DFT results

Q: What does OFR2 give for Hf5Al2N3 (R-3m)?
A: The DOS within ~0.4 eV of EF is 0.330 states/eV per atom.

Q: What does HSE06 give for a Ba3Au2Ge4(110) slab (No. 12) (8.3 Å thin film) (remark: doubtful: it includes the strain energy of another functional's geometry)?
A: The surface energy is 0.61 J/m^2.

Task: estimate the HSE06 result for bromine replacing selenium in NaAlSe2 (No. 122) (1 of 16 replaced).
Answer: a 6.535 Å, c-axis length 10.15 Å, mean dopant–neighbour distance over the 2 closest atoms 2.637 Å and relative variation of the volume per atom 2.327 %

Task: estimate the SOGGA result for Pd8CuGe2 (No. 71) (remark: doubtful: it includes the strain energy of another functional's geometry).
Answer: heat of formation -0.35 eV per atom

Task: estimate the r²SCAN result for a TaW4Ir5(110) slab (No. 123) (7.8 Å thin film).
Answer: mean NN distance 2.666 Å, height difference between the highest and lowest nuclei in the film 6.245 Å and shortest interatomic distance 2.628 Å

Q: What does MACE-MPA-0 (machine-learned potential) give for Ti2CrCN2 (No. 71)?
A: The cell volume per atom is 9.2 Å3/atom.

Q: What does r²SCAN+D3(BJ)-ATM give for Sn substituting for In in Pd2InGa (P63/mmc) (1 in 8)?
A: The DOS within ~0.4 eV of EF is 0.268 states/eV per atom.

Q: What does revTPSS give for Al2B4As3PSb2 (No. 8) (remark: doubtful: it includes the strain energy of another functional's geometry)?
A: The heat of formation is 0.10 eV per atom.

Q: What does PBEsol give for the neutral barium vacancy (site 2 of 2) in Ba3In2WO9 (No. 164) (vs. pure elements, 45 atoms/cell)?
A: The formation energy is 8.13 eV.

Task: estimate the PBEsol result for the (001) surface of celestite (SrSO4) (10.3 Å thin film).
Answer: ionization energy 7.05 eV

Q: What does PET-OMat-S (machine-learned potential) give for a RhCoCu2Al6(11-20) slab (No. 156) (6.1 Å thin film)?
A: The surface energy is 1.41 J/m^2.

Task: estimate the r²SCAN result for Co2CuPtNi3 (No. 2).
Answer: cell volume per atom 11.5 Å3/atom

Task: estimate the sX-LDA result for IrSbP (No. 14).
Answer: calculated band gap 0.84 eV

Task: estimate the HSE06 result for Na2PbMnBr6 (No. 146).
Answer: calculated largest eigenvalue gap in the neighborhood of the Fermi level 3.896 eV, calculated E_gap (HOMO-LUMO) 3.896 eV and max. atomic spin moment ms 4.662 Bohr magnetons

Q: What does HSE06@PBE give for an alpha-CsReO4(001) slab (11.0 Å thin film)?
A: The electron affinity χ is 2.67 eV.

Task: estimate the r²SCAN+D4 result for neutral aluminum on the gallium site (site 1 of 2) in In4Ga2AlAs7 (No. 160) (vs. pure elements, 56 atoms/cell).
Answer: formation energy -0.35 eV

Task: estimate the PBEsol result for a (100) film of Sr2IrO3 (roughly 7 angstroms thick, using the ordered phase's crystallographic axes, outermost iridium atoms replaced by cobalt) (remark: doubtful).
Answer: DOS within ~0.2 eV of EF 0.506 states/eV per atom and spin polarization near EF -60.53 %

Task: estimate the HSE06 result for an Au4Ag(110) slab (No. 12) (3.4 Å thin film) (remark: doubtful).
Answer: electron work function 4.86 eV

Q: What does PBEsol give for the neutral aluminum vacancy (12-fold site) in Nb3CrAl2C2 (No. 156) (vs. pure elements, 32 atoms/cell)?
A: The formation energy is 3.43 eV.

Task: estimate the OFR2 result for a ScZn2Ga2(100) slab (No. 139) (7.8 Å thin film).
Answer: electron work function 4.25 eV

Q: What does LDA give for antimony replacing tellurium (next to 3 Ta) in Hf2TaS4Te2 (No. 156) (1 of 8 replaced)?
A: The DOS within ~0.4 eV of EF is 0.354 states/eV per atom.

Task: estimate the BEEF-vdW result for LaRh2P2 (No. 139) (remark: doubtful: it includes the strain energy of another functional's geometry).
Answer: heat of formation -1.11 eV per atom

Task: estimate the PET-OMat-S (machine-learned potential) result for Y2RhAl8 (No. 123).
Answer: GH 60.96 GPa, Young's modulus (Voigt–Reuss–Hill average) 148.0 GPa, elastic stiffness c11 173.7 GPa, elastic stiffness c12 36.62 GPa, elastic stiffness c13 45.93 GPa and elastic stiffness c33 170.6 GPa

Q: What does r²SCAN give for arsenic replacing oxygen (next to 1 Cu) in a sheet of Sn3CuO4 (6.25% As substitution) (remark: doubtful)?
A: The electron work function is 4.91 eV.